Relaxed structures from a DFT study of these cases:
- a 2-atom Pt cluster on bare rutile TiO2(110)
- a single Pt adatom on bare rutile TiO2(110)
- a 3-atom Pt cluster on bare rutile TiO2(110)
- a 4-atom Pt cluster on bare rutile TiO2(110)
- a 5-atom Pt cluster on bare rutile TiO2(110)
- a 6-atom Pt cluster on bare rutile TiO2(110)

They can include metastable forms and reference structures, such as a clean host or a free molecule. Learned potentials proposed many of the starting structures, and made any amorphous part.

A slab (H12O78Pt5Ti36), relaxed in r2SCAN+rVV10 with the first 54 atoms held:
131
Lattice="10.9719 0 0 3.3121 10.4601 0 0 0 28.6" pbc="T T F"
H 0.693 0.504 2
H 3.074 2.247 2
H 5.455 3.991 2
H 7.836 5.734 2
H 10.216 7.477 2
H 12.597 9.221 2
H 6.2 1.511 2.433
O 2.484 1.582 2.391
O 4.865 3.325 2.391
H 8.581 3.255 2.433
H 10.962 4.998 2.433
O 7.245 5.068 2.391
H 2.371 6.741 2.433
O 9.626 6.812 2.391
H 4.751 8.485 2.433
O 12.007 8.555 2.391
H 7.132 10.228 2.433
O 3.415 10.298 2.391
O 6.676 0.872 3.001
O 9.057 2.615 3.001
O 11.438 4.358 3.001
O 2.846 6.102 3.001
O 5.227 7.845 3.001
O 7.608 9.588 3.001
Ti 0 0 4.27
Ti 5.486 0 4.27
O 9.032 0.152 4.27
O 4.321 1.591 4.27
Ti 2.381 1.743 4.27
Ti 7.867 1.743 4.27
O 11.413 1.895 4.27
O 6.701 3.335 4.27
Ti 4.761 3.487 4.27
Ti 10.247 3.487 4.27
O 2.821 3.639 4.27
O 9.082 5.078 4.27
Ti 1.656 5.23 4.27
Ti 7.142 5.23 4.27
O 5.202 5.382 4.27
O 11.463 6.822 4.27
Ti 4.037 6.973 4.27
Ti 9.523 6.973 4.27
O 7.583 7.125 4.27
O 2.871 8.565 4.27
Ti 6.417 8.717 4.27
Ti 11.903 8.717 4.27
O 9.964 8.869 4.27
O 5.252 10.308 4.27
O 6.676 0.872 5.538
O 9.057 2.615 5.538
O 11.438 4.358 5.538
O 2.846 6.102 5.538
O 5.227 7.845 5.538
O 7.608 9.588 5.538
O 2.413 1.737 6.3
O 4.773 3.457 6.299
O 7.145 5.203 6.273
O 9.557 6.964 6.282
O 11.936 8.709 6.295
O 3.34 10.448 6.297
Ti 8.304 6.031 7.447
Ti 10.723 7.826 7.434
Ti 13.168 9.583 7.437
O 8.649 0.7 7.52
Ti 1.281 0.925 7.519
O 11.017 2.456 7.524
Ti 5.927 4.278 7.499
O 9.509 4.505 7.539
O 11.892 6.26 7.547
O 7.179 7.673 7.529
O 3.299 8.003 7.54
O 9.568 9.405 7.517
Ti 6.71 0.834 7.633
O 4.753 0.998 7.592
Ti 3.591 2.565 7.628
Ti 9.087 2.578 7.642
O 7.134 2.748 7.574
O 2.415 4.208 7.558
Ti 11.443 4.354 7.63
O 4.803 5.943 7.551
Ti 2.871 6.062 7.567
Ti 5.244 7.834 7.65
Ti 7.615 9.556 7.613
O 5.687 9.727 7.557
O 2.349 1.71 8.836
O 4.745 3.495 8.792
O 7.21 5.248 8.772
O 9.549 6.995 8.802
O 11.922 8.728 8.848
O 3.32 10.453 8.856
O 6.768 0.755 9.515
O 9.153 2.538 9.536
O 11.414 4.35 9.532
O 2.848 6.165 9.52
O 7.632 9.497 9.548
O 5.208 7.881 9.564
O 6.702 3.297 10.472
Ti 0.03 0.016 10.643
O 4.313 1.546 10.641
O 5.242 5.361 10.649
Ti 9.555 6.962 10.582
Ti 11.91 8.737 10.628
O 2.809 3.604 10.708
Ti 7.124 5.225 10.651
Ti 4.793 3.475 10.777
O 9.161 5.144 10.835
Ti 3.958 6.963 10.797
Ti 7.85 1.747 10.874
Ti 12.584 5.185 10.939
O 11.477 6.865 10.948
O 7.662 7.1 10.909
Ti 8.792 10.425 10.919
O 9.075 0.128 11.025
Ti 2.457 1.751 10.998
O 11.403 1.831 11.048
Ti 10.269 3.484 10.955
O 2.878 8.58 11.009
Ti 6.483 8.717 10.968
O 10.029 8.85 10.992
O 5.208 10.26 11.036
O 6.603 1.007 12.071
O 8.851 2.849 12.11
O 11.462 4.327 12.066
O 2.896 6.011 12.068
O 7.618 9.612 12.066
O 5.408 7.589 12.203
Pt 7.525 4.292 12.952
Pt 5.553 2.62 13.072
Pt 3.965 4.499 13.187
Pt 3.055 2.113 13.354
Pt 5.81 6.095 13.392

A slab (H12O78Pt5Ti36), relaxed in r2SCAN+rVV10 with the first 54 atoms held:
131
Lattice="10.9719 0 0 3.3121 10.4601 0 0 0 28.6" pbc="T T F"
H 0.693 0.504 2
H 3.074 2.247 2
H 5.455 3.991 2
H 7.836 5.734 2
H 10.216 7.477 2
H 12.597 9.221 2
H 6.2 1.511 2.433
O 2.484 1.582 2.391
O 4.865 3.325 2.391
H 8.581 3.255 2.433
H 10.962 4.998 2.433
O 7.245 5.068 2.391
H 2.371 6.741 2.433
O 9.626 6.812 2.391
H 4.751 8.485 2.433
O 12.007 8.555 2.391
H 7.132 10.228 2.433
O 3.415 10.298 2.391
O 6.676 0.872 3.001
O 9.057 2.615 3.001
O 11.438 4.358 3.001
O 2.846 6.102 3.001
O 5.227 7.845 3.001
O 7.608 9.588 3.001
Ti 0 0 4.27
Ti 5.486 0 4.27
O 9.032 0.152 4.27
O 4.321 1.591 4.27
Ti 2.381 1.743 4.27
Ti 7.867 1.743 4.27
O 11.413 1.895 4.27
O 6.701 3.335 4.27
Ti 4.761 3.487 4.27
Ti 10.247 3.487 4.27
O 2.821 3.639 4.27
O 9.082 5.078 4.27
Ti 1.656 5.23 4.27
Ti 7.142 5.23 4.27
O 5.202 5.382 4.27
O 11.463 6.822 4.27
Ti 4.037 6.973 4.27
Ti 9.523 6.973 4.27
O 7.583 7.125 4.27
O 2.871 8.565 4.27
Ti 6.417 8.717 4.27
Ti 11.903 8.717 4.27
O 9.964 8.869 4.27
O 5.252 10.308 4.27
O 6.676 0.872 5.538
O 9.057 2.615 5.538
O 11.438 4.358 5.538
O 2.846 6.102 5.538
O 5.227 7.845 5.538
O 7.608 9.588 5.538
O 2.407 1.736 6.28
O 4.811 3.498 6.314
O 7.132 5.198 6.315
O 9.538 6.958 6.28
O 11.927 8.709 6.293
O 3.328 10.446 6.293
Ti 1.249 0.887 7.421
Ti 10.697 7.806 7.421
O 8.643 0.695 7.516
O 4.753 1.011 7.549
O 11.023 2.443 7.526
Ti 3.676 2.665 7.477
O 2.418 4.2 7.537
O 9.516 4.498 7.55
Ti 8.269 6.028 7.478
O 11.882 6.254 7.538
O 7.18 7.687 7.538
O 3.29 8.004 7.528
O 9.569 9.414 7.526
Ti 13.116 9.575 7.463
O 5.676 9.745 7.538
Ti 6.693 0.855 7.62
Ti 9.078 2.601 7.621
O 7.134 2.755 7.592
Ti 11.453 4.346 7.631
O 4.799 5.944 7.581
Ti 2.857 6.09 7.62
Ti 5.246 7.838 7.621
Ti 7.625 9.578 7.631
Ti 5.972 4.347 7.727
O 2.363 1.715 8.802
O 4.723 3.441 8.838
O 7.211 5.263 8.839
O 9.568 6.992 8.802
O 11.926 8.717 8.843
O 3.318 10.448 8.843
O 6.738 0.797 9.521
O 9.12 2.542 9.521
O 11.457 4.344 9.532
O 2.82 6.147 9.521
O 5.202 7.892 9.521
O 7.627 9.574 9.532
Ti 2.397 1.733 10.582
O 6.706 3.341 10.617
O 5.232 5.353 10.62
Ti 9.54 6.963 10.582
Ti 11.929 8.713 10.63
Ti 3.32 10.443 10.63
Ti 7.864 1.756 10.811
Ti 4.071 6.936 10.813
O 4.25 1.554 10.854
O 2.787 3.552 10.861
O 9.151 5.142 10.853
O 7.687 7.14 10.861
O 9.063 0.122 11
O 11.418 1.831 10.984
Ti 4.774 3.472 10.952
Ti 10.311 3.478 10.955
Ti 7.164 5.223 10.952
Ti 12.596 5.215 10.955
O 11.492 6.863 10.978
O 2.874 8.573 10.995
Ti 6.451 8.749 10.955
O 10.035 8.853 10.984
O 5.214 10.301 10.978
Ti 8.797 10.404 10.955
O 6.582 1.007 12.076
O 8.968 2.754 12.076
O 11.453 4.348 12.071
O 2.968 5.942 12.076
O 5.354 7.689 12.076
O 7.623 9.578 12.071
Pt 5.722 2.518 13.202
Pt 7.787 4.03 13.202
Pt 4.149 4.666 13.204
Pt 6.213 6.178 13.204
Pt 5.968 4.347 15.024

A slab (H12O78Pt5Ti36), relaxed in PBEsol with the first 54 atoms held:
131
Lattice="10.9719 0 0 3.3121 10.4601 0 0 0 28.6" pbc="T T F"
H 0.693 0.504 2
H 3.074 2.247 2
H 5.455 3.991 2
H 7.836 5.734 2
H 10.216 7.477 2
H 12.597 9.221 2
H 6.2 1.511 2.433
O 2.484 1.582 2.391
O 4.865 3.325 2.391
H 8.581 3.255 2.433
H 10.962 4.998 2.433
O 7.245 5.068 2.391
H 2.371 6.741 2.433
O 9.626 6.812 2.391
H 4.751 8.485 2.433
O 12.007 8.555 2.391
H 7.132 10.228 2.433
O 3.415 10.298 2.391
O 6.676 0.872 3.001
O 9.057 2.615 3.001
O 11.438 4.358 3.001
O 2.846 6.102 3.001
O 5.227 7.845 3.001
O 7.608 9.588 3.001
Ti 0 0 4.27
Ti 5.486 0 4.27
O 9.032 0.152 4.27
O 4.321 1.591 4.27
Ti 2.381 1.743 4.27
Ti 7.867 1.743 4.27
O 11.413 1.895 4.27
O 6.701 3.335 4.27
Ti 4.761 3.487 4.27
Ti 10.247 3.487 4.27
O 2.821 3.639 4.27
O 9.082 5.078 4.27
Ti 1.656 5.23 4.27
Ti 7.142 5.23 4.27
O 5.202 5.382 4.27
O 11.463 6.822 4.27
Ti 4.037 6.973 4.27
Ti 9.523 6.973 4.27
O 7.583 7.125 4.27
O 2.871 8.565 4.27
Ti 6.417 8.717 4.27
Ti 11.903 8.717 4.27
O 9.964 8.869 4.27
O 5.252 10.308 4.27
O 6.676 0.872 5.538
O 9.057 2.615 5.538
O 11.438 4.358 5.538
O 2.846 6.102 5.538
O 5.227 7.845 5.538
O 7.608 9.588 5.538
O 2.414 1.737 6.301
O 4.776 3.456 6.298
O 7.144 5.202 6.275
O 9.556 6.965 6.285
O 11.936 8.712 6.298
O 3.341 10.451 6.3
Ti 8.317 6.011 7.448
Ti 10.74 7.806 7.435
Ti 13.183 9.568 7.438
O 8.649 0.702 7.521
Ti 1.299 0.908 7.521
O 11.017 2.457 7.526
Ti 5.941 4.26 7.498
O 9.512 4.503 7.535
O 11.895 6.26 7.548
O 7.179 7.674 7.528
O 3.301 8.003 7.537
O 9.567 9.406 7.519
Ti 6.721 0.819 7.635
O 4.757 0.997 7.59
Ti 3.606 2.545 7.626
Ti 9.097 2.566 7.644
O 7.136 2.748 7.574
O 2.414 4.21 7.556
Ti 11.454 4.34 7.633
O 4.803 5.945 7.551
Ti 2.883 6.05 7.566
Ti 7.628 9.543 7.614
O 5.687 9.725 7.556
Ti 5.255 7.825 7.651
O 2.354 1.707 8.833
O 4.745 3.494 8.787
O 7.215 5.252 8.775
O 9.555 6.991 8.804
O 11.924 8.728 8.849
O 3.32 10.453 8.858
O 6.772 0.757 9.519
O 9.156 2.537 9.54
O 11.412 4.352 9.532
O 2.847 6.174 9.523
O 7.629 9.501 9.546
O 5.202 7.884 9.564
O 6.702 3.302 10.459
Ti 0.028 0.022 10.645
O 4.314 1.546 10.636
O 5.235 5.36 10.625
Ti 9.558 6.963 10.583
Ti 11.91 8.741 10.628
O 2.805 3.603 10.703
Ti 7.115 5.239 10.656
Ti 4.792 3.479 10.764
Ti 3.956 6.973 10.792
Ti 7.846 1.755 10.872
O 9.16 5.148 10.856
Ti 12.583 5.184 10.938
O 7.667 7.11 10.902
Ti 8.791 10.426 10.918
O 9.072 0.131 11.026
Ti 2.462 1.75 11.007
Ti 10.271 3.485 10.953
O 11.484 6.868 10.953
O 2.878 8.582 11.02
Ti 6.485 8.724 10.962
O 10.031 8.852 10.995
O 5.206 10.26 11.038
O 11.405 1.833 11.05
O 6.595 1.013 12.076
O 8.86 2.846 12.114
O 11.463 4.328 12.062
O 2.908 5.996 12.073
O 7.62 9.616 12.061
O 5.429 7.592 12.205
Pt 7.544 4.267 12.933
Pt 5.565 2.618 13.043
Pt 3.977 4.506 13.154
Pt 3.073 2.126 13.342
Pt 5.833 6.061 13.337

A slab (H12O78Pt5Ti36), relaxed in rev-vdW-DF2 with the first 54 atoms held:
131
Lattice="10.9719 0 0 3.3121 10.4601 0 0 0 28.6" pbc="T T F"
H 0.693 0.504 2
H 3.074 2.247 2
H 5.455 3.991 2
H 7.836 5.734 2
H 10.216 7.477 2
H 12.597 9.221 2
H 6.2 1.511 2.433
O 2.484 1.582 2.391
O 4.865 3.325 2.391
H 8.581 3.255 2.433
H 10.962 4.998 2.433
O 7.245 5.068 2.391
H 2.371 6.741 2.433
O 9.626 6.812 2.391
H 4.751 8.485 2.433
O 12.007 8.555 2.391
H 7.132 10.228 2.433
O 3.415 10.298 2.391
O 6.676 0.872 3.001
O 9.057 2.615 3.001
O 11.438 4.358 3.001
O 2.846 6.102 3.001
O 5.227 7.845 3.001
O 7.608 9.588 3.001
Ti 0 0 4.27
Ti 5.486 0 4.27
O 9.032 0.152 4.27
O 4.321 1.591 4.27
Ti 2.381 1.743 4.27
Ti 7.867 1.743 4.27
O 11.413 1.895 4.27
O 6.701 3.335 4.27
Ti 4.761 3.487 4.27
Ti 10.247 3.487 4.27
O 2.821 3.639 4.27
O 9.082 5.078 4.27
Ti 1.656 5.23 4.27
Ti 7.142 5.23 4.27
O 5.202 5.382 4.27
O 11.463 6.822 4.27
Ti 4.037 6.973 4.27
Ti 9.523 6.973 4.27
O 7.583 7.125 4.27
O 2.871 8.565 4.27
Ti 6.417 8.717 4.27
Ti 11.903 8.717 4.27
O 9.964 8.869 4.27
O 5.252 10.308 4.27
O 6.676 0.872 5.538
O 9.057 2.615 5.538
O 11.438 4.358 5.538
O 2.846 6.102 5.538
O 5.227 7.845 5.538
O 7.608 9.588 5.538
O 2.416 1.738 6.316
O 4.771 3.455 6.313
O 7.146 5.202 6.286
O 9.558 6.96 6.295
O 11.939 8.707 6.308
O 3.343 10.447 6.31
O 8.65 0.699 7.538
Ti 1.281 0.937 7.542
O 11.017 2.454 7.541
Ti 5.909 4.291 7.514
Ti 8.289 6.043 7.467
O 7.182 7.673 7.544
Ti 10.715 7.836 7.452
O 9.57 9.406 7.534
Ti 13.159 9.603 7.454
O 4.755 1 7.614
O 7.136 2.75 7.598
O 2.419 4.207 7.575
O 9.511 4.505 7.563
O 4.806 5.941 7.567
Ti 2.863 6.077 7.576
O 11.893 6.259 7.57
O 3.3 8 7.559
Ti 7.614 9.566 7.641
O 5.686 9.726 7.576
Ti 6.703 0.848 7.659
Ti 3.577 2.579 7.662
Ti 9.082 2.592 7.669
Ti 11.441 4.359 7.662
Ti 5.237 7.843 7.674
O 4.751 3.498 8.828
O 7.209 5.251 8.807
O 9.553 6.997 8.836
O 2.35 1.712 8.87
O 11.924 8.726 8.882
O 3.319 10.451 8.89
O 6.772 0.754 9.552
O 9.156 2.533 9.573
O 11.422 4.344 9.569
O 2.851 6.164 9.554
O 5.209 7.877 9.598
O 7.633 9.497 9.583
O 6.707 3.294 10.524
Ti 9.557 6.96 10.621
Ti 0.034 0.013 10.683
O 4.316 1.545 10.698
Ti 7.132 5.219 10.692
O 5.245 5.36 10.705
Ti 11.915 8.732 10.667
Ti 4.795 3.473 10.825
O 2.815 3.602 10.765
Ti 3.958 6.961 10.833
Ti 7.859 1.736 10.921
O 9.164 5.136 10.875
Ti 10.271 3.474 11.007
Ti 12.585 5.181 10.991
O 11.483 6.859 10.995
O 7.662 7.097 10.958
Ti 6.483 8.714 11.019
O 10.033 8.848 11.046
Ti 8.797 10.418 10.97
O 9.076 0.127 11.078
Ti 2.461 1.746 11.089
O 11.405 1.828 11.105
O 2.883 8.579 11.063
O 5.212 10.256 11.087
O 6.601 1.006 12.133
O 11.461 4.327 12.126
O 2.904 6.005 12.128
O 7.625 9.606 12.125
O 8.857 2.843 12.17
O 5.409 7.599 12.266
Pt 7.538 4.295 13.036
Pt 5.555 2.617 13.144
Pt 3.971 4.517 13.275
Pt 3.037 2.11 13.435
Pt 5.835 6.109 13.468

A slab (H12O78Pt5Ti36), relaxed in PBEsol with the first 54 atoms held:
131
Lattice="10.9719 0 0 3.3121 10.4601 0 0 0 28.6" pbc="T T F"
H 0.693 0.504 2
H 3.074 2.247 2
H 5.455 3.991 2
H 7.836 5.734 2
H 10.216 7.477 2
H 12.597 9.221 2
H 6.2 1.511 2.433
O 2.484 1.582 2.391
O 4.865 3.325 2.391
H 8.581 3.255 2.433
H 10.962 4.998 2.433
O 7.245 5.068 2.391
H 2.371 6.741 2.433
O 9.626 6.812 2.391
H 4.751 8.485 2.433
O 12.007 8.555 2.391
H 7.132 10.228 2.433
O 3.415 10.298 2.391
O 6.676 0.872 3.001
O 9.057 2.615 3.001
O 11.438 4.358 3.001
O 2.846 6.102 3.001
O 5.227 7.845 3.001
O 7.608 9.588 3.001
Ti 0 0 4.27
Ti 5.486 0 4.27
O 9.032 0.152 4.27
O 4.321 1.591 4.27
Ti 2.381 1.743 4.27
Ti 7.867 1.743 4.27
O 11.413 1.895 4.27
O 6.701 3.335 4.27
Ti 4.761 3.487 4.27
Ti 10.247 3.487 4.27
O 2.821 3.639 4.27
O 9.082 5.078 4.27
Ti 1.656 5.23 4.27
Ti 7.142 5.23 4.27
O 5.202 5.382 4.27
O 11.463 6.822 4.27
Ti 4.037 6.973 4.27
Ti 9.523 6.973 4.27
O 7.583 7.125 4.27
O 2.871 8.565 4.27
Ti 6.417 8.717 4.27
Ti 11.903 8.717 4.27
O 9.964 8.869 4.27
O 5.252 10.308 4.27
O 6.676 0.872 5.538
O 9.057 2.615 5.538
O 11.438 4.358 5.538
O 2.846 6.102 5.538
O 5.227 7.845 5.538
O 7.608 9.588 5.538
O 2.407 1.734 6.283
O 4.818 3.5 6.314
O 7.13 5.193 6.316
O 9.541 6.959 6.283
O 11.927 8.71 6.299
O 3.329 10.448 6.299
Ti 1.261 0.872 7.429
Ti 10.71 7.791 7.429
O 8.641 0.698 7.518
O 11.023 2.445 7.529
Ti 3.683 2.655 7.467
O 2.418 4.199 7.535
Ti 8.279 6.02 7.468
O 11.885 6.254 7.541
O 7.181 7.688 7.536
O 3.292 8.002 7.529
O 9.568 9.415 7.529
Ti 13.131 9.557 7.463
O 5.677 9.744 7.54
Ti 6.705 0.843 7.623
O 4.753 1.01 7.55
Ti 9.087 2.587 7.623
O 7.135 2.756 7.596
Ti 11.454 4.336 7.63
O 9.519 4.498 7.55
O 4.8 5.943 7.581
Ti 2.867 6.077 7.623
Ti 5.256 7.826 7.624
Ti 7.636 9.574 7.63
Ti 5.986 4.331 7.728
O 2.362 1.717 8.805
O 4.718 3.438 8.833
O 7.218 5.268 8.833
O 9.569 6.995 8.805
O 11.928 8.719 8.848
O 3.317 10.448 8.848
O 6.743 0.795 9.525
O 9.123 2.536 9.525
O 11.46 4.342 9.534
O 2.824 6.148 9.524
O 5.202 7.89 9.523
O 7.628 9.571 9.534
Ti 2.401 1.734 10.586
O 6.708 3.341 10.592
O 5.235 5.352 10.603
Ti 9.54 6.962 10.586
Ti 11.931 8.716 10.633
Ti 3.319 10.444 10.634
Ti 7.866 1.758 10.815
Ti 4.071 6.941 10.816
O 4.249 1.551 10.855
O 2.788 3.549 10.866
Ti 4.776 3.474 10.925
O 9.156 5.145 10.855
Ti 7.163 5.223 10.926
O 7.692 7.141 10.867
O 9.064 0.122 11.013
O 11.416 1.828 10.996
Ti 10.319 3.475 10.954
Ti 12.593 5.22 10.953
O 11.498 6.866 10.988
O 2.877 8.572 11.006
Ti 6.452 8.757 10.953
O 10.04 8.855 10.996
O 5.212 10.298 10.988
Ti 8.802 10.398 10.953
O 6.567 1.022 12.08
O 8.959 2.774 12.079
O 11.455 4.349 12.068
O 2.979 5.923 12.08
O 5.37 7.674 12.079
O 7.625 9.579 12.068
Pt 5.717 2.54 13.168
Pt 7.768 4.043 13.169
Pt 4.167 4.659 13.176
Pt 6.217 6.16 13.176
Pt 5.969 4.348 15.01

A slab (H12O78Pt5Ti36), relaxed in rev-vdW-DF2 with the first 54 atoms held:
131
Lattice="10.9719 0 0 3.3121 10.4601 0 0 0 28.6" pbc="T T F"
H 0.693 0.504 2
H 3.074 2.247 2
H 5.455 3.991 2
H 7.836 5.734 2
H 10.216 7.477 2
H 12.597 9.221 2
H 6.2 1.511 2.433
O 2.484 1.582 2.391
O 4.865 3.325 2.391
H 8.581 3.255 2.433
H 10.962 4.998 2.433
O 7.245 5.068 2.391
H 2.371 6.741 2.433
O 9.626 6.812 2.391
H 4.751 8.485 2.433
O 12.007 8.555 2.391
H 7.132 10.228 2.433
O 3.415 10.298 2.391
O 6.676 0.872 3.001
O 9.057 2.615 3.001
O 11.438 4.358 3.001
O 2.846 6.102 3.001
O 5.227 7.845 3.001
O 7.608 9.588 3.001
Ti 0 0 4.27
Ti 5.486 0 4.27
O 9.032 0.152 4.27
O 4.321 1.591 4.27
Ti 2.381 1.743 4.27
Ti 7.867 1.743 4.27
O 11.413 1.895 4.27
O 6.701 3.335 4.27
Ti 4.761 3.487 4.27
Ti 10.247 3.487 4.27
O 2.821 3.639 4.27
O 9.082 5.078 4.27
Ti 1.656 5.23 4.27
Ti 7.142 5.23 4.27
O 5.202 5.382 4.27
O 11.463 6.822 4.27
Ti 4.037 6.973 4.27
Ti 9.523 6.973 4.27
O 7.583 7.125 4.27
O 2.871 8.565 4.27
Ti 6.417 8.717 4.27
Ti 11.903 8.717 4.27
O 9.964 8.869 4.27
O 5.252 10.308 4.27
O 6.676 0.872 5.538
O 9.057 2.615 5.538
O 11.438 4.358 5.538
O 2.846 6.102 5.538
O 5.227 7.845 5.538
O 7.608 9.588 5.538
O 2.409 1.736 6.297
O 4.813 3.499 6.33
O 7.132 5.197 6.331
O 9.538 6.956 6.297
O 11.929 8.707 6.311
O 3.33 10.444 6.311
Ti 1.246 0.896 7.444
Ti 10.691 7.812 7.444
O 8.643 0.695 7.538
O 11.023 2.442 7.548
Ti 3.676 2.671 7.496
Ti 8.265 6.031 7.497
O 9.57 9.414 7.549
Ti 13.109 9.586 7.485
Ti 6.687 0.86 7.647
O 4.752 1.012 7.573
Ti 9.076 2.608 7.647
O 7.134 2.756 7.612
O 2.418 4.198 7.561
O 9.516 4.499 7.573
O 4.8 5.942 7.602
Ti 2.855 6.097 7.647
O 11.883 6.253 7.563
O 7.183 7.688 7.561
Ti 5.239 7.843 7.647
O 3.292 8.002 7.552
O 5.677 9.744 7.562
Ti 11.456 4.351 7.663
Ti 7.62 9.577 7.663
Ti 5.969 4.353 7.754
O 2.363 1.713 8.839
O 9.571 6.992 8.839
O 4.724 3.442 8.874
O 7.211 5.263 8.874
O 11.928 8.717 8.883
O 3.318 10.447 8.883
O 6.739 0.8 9.559
O 9.118 2.542 9.559
O 11.457 4.345 9.573
O 2.822 6.148 9.56
O 5.202 7.891 9.56
O 7.626 9.575 9.573
Ti 2.399 1.733 10.625
Ti 9.54 6.962 10.625
O 6.707 3.341 10.672
O 5.233 5.354 10.676
Ti 11.928 8.712 10.676
Ti 3.322 10.445 10.676
O 4.255 1.554 10.905
Ti 7.874 1.746 10.859
O 2.789 3.555 10.911
O 9.15 5.138 10.905
Ti 4.064 6.949 10.861
O 7.685 7.14 10.912
O 11.417 1.832 11.04
Ti 4.778 3.475 10.999
Ti 10.312 3.478 11.01
Ti 7.161 5.22 10.999
Ti 12.599 5.216 11.01
O 11.494 6.862 11.035
Ti 6.452 8.749 11.01
O 10.035 8.854 11.04
O 5.216 10.3 11.035
Ti 8.799 10.404 11.009
O 9.062 0.123 11.063
O 2.876 8.571 11.059
O 6.579 1.014 12.14
O 8.963 2.759 12.14
O 11.454 4.348 12.136
O 2.975 5.936 12.141
O 5.358 7.681 12.141
O 7.624 9.578 12.135
Pt 5.716 2.522 13.278
Pt 7.786 4.038 13.278
Pt 4.151 4.659 13.282
Pt 6.221 6.175 13.282
Pt 5.969 4.347 15.135

A slab (H12O78Pt6Ti36), relaxed in r2SCAN+rVV10 with the first 54 atoms held:
132
Lattice="10.9719 0 0 3.3121 10.4601 0 0 0 28.6" pbc="T T F"
H 0.693 0.504 2
H 3.074 2.247 2
H 5.455 3.991 2
H 7.836 5.734 2
H 10.216 7.477 2
H 12.597 9.221 2
H 6.2 1.511 2.433
O 2.484 1.582 2.391
O 4.865 3.325 2.391
H 8.581 3.255 2.433
H 10.962 4.998 2.433
O 7.245 5.068 2.391
H 2.371 6.741 2.433
O 9.626 6.812 2.391
H 4.751 8.485 2.433
O 12.007 8.555 2.391
H 7.132 10.228 2.433
O 3.415 10.298 2.391
O 6.676 0.872 3.001
O 9.057 2.615 3.001
O 11.438 4.358 3.001
O 2.846 6.102 3.001
O 5.227 7.845 3.001
O 7.608 9.588 3.001
Ti 0 0 4.27
Ti 5.486 0 4.27
O 9.032 0.152 4.27
O 4.321 1.591 4.27
Ti 2.381 1.743 4.27
Ti 7.867 1.743 4.27
O 11.413 1.895 4.27
O 6.701 3.335 4.27
Ti 4.761 3.487 4.27
Ti 10.247 3.487 4.27
O 2.821 3.639 4.27
O 9.082 5.078 4.27
Ti 1.656 5.23 4.27
Ti 7.142 5.23 4.27
O 5.202 5.382 4.27
O 11.463 6.822 4.27
Ti 4.037 6.973 4.27
Ti 9.523 6.973 4.27
O 7.583 7.125 4.27
O 2.871 8.565 4.27
Ti 6.417 8.717 4.27
Ti 11.903 8.717 4.27
O 9.964 8.869 4.27
O 5.252 10.308 4.27
O 6.676 0.872 5.538
O 9.057 2.615 5.538
O 11.438 4.358 5.538
O 2.846 6.102 5.538
O 5.227 7.845 5.538
O 7.608 9.588 5.538
O 2.406 1.709 6.298
O 4.786 3.446 6.295
O 7.176 5.202 6.29
O 9.56 6.947 6.29
O 11.953 8.704 6.299
O 3.344 10.422 6.307
Ti 5.958 4.303 7.41
Ti 8.411 6.083 7.422
O 8.633 0.703 7.538
Ti 3.519 2.528 7.524
O 11.019 2.451 7.509
O 2.432 4.178 7.502
O 4.814 5.907 7.487
O 7.208 7.665 7.494
Ti 10.833 7.866 7.515
O 9.572 9.417 7.489
Ti 1.228 0.798 7.557
Ti 6.691 0.853 7.638
O 4.753 1.001 7.575
Ti 9.096 2.576 7.63
O 7.123 2.756 7.559
Ti 11.476 4.313 7.579
O 9.518 4.514 7.554
Ti 2.875 6.073 7.622
O 11.896 6.235 7.561
Ti 5.27 7.789 7.634
O 3.313 7.978 7.595
Ti 7.668 9.534 7.598
Ti 13.147 9.583 7.557
O 5.7 9.715 7.594
O 10.97 0.062 8.796
O 2.422 1.759 8.846
O 4.785 3.493 8.839
O 7.153 5.223 8.835
O 9.489 7.002 8.84
O 11.85 8.694 8.831
O 6.691 0.809 9.54
O 9.075 2.638 9.508
O 11.486 4.294 9.51
O 2.939 5.966 9.508
O 5.36 7.658 9.499
O 7.762 9.475 9.545
O 2.939 8.503 10.479
O 5.299 10.224 10.497
Ti 4.792 3.468 10.614
Ti 7.16 5.205 10.601
Ti 9.561 6.941 10.622
O 9.12 0.085 10.7
Ti 3.348 10.368 10.74
O 11.425 6.728 10.764
Ti 12.033 8.616 10.848
Ti 2.507 1.551 10.869
Ti 7.883 1.686 10.893
O 11.534 1.922 10.879
O 6.734 3.326 10.941
Ti 10.27 3.529 10.873
Ti 1.689 5.074 10.915
Ti 4.058 6.894 10.852
Ti 6.485 8.669 10.88
O 4.431 1.605 10.953
O 2.92 3.541 11.006
O 9.078 5.084 10.952
O 5.268 5.312 11.01
O 7.606 7.043 11.02
Ti 8.814 10.388 10.97
O 9.987 8.743 11.224
O 11.445 4.36 12.032
O 5.126 7.967 12.038
O 6.784 0.78 12.09
O 9.145 2.472 12.054
O 2.869 6.08 12.069
O 7.505 9.664 12.06
Pt 10.825 1.475 12.818
Pt 12.794 7.604 13.044
Pt 3.829 9.172 13.111
Pt 11.235 9.583 13.058
Pt 2.198 0.663 13.235
Pt 13.094 10.386 14.462
